First-principles data

MgGeSi2N4 (I-4) / r²SCAN+SOC (remark: doubtful: the cell and its end members may not have kept one structure) / alloy formation enthalpy from the I-42d parent compounds MgSiN$_2$ and GeSiN$_2$ 41.70 meV/atom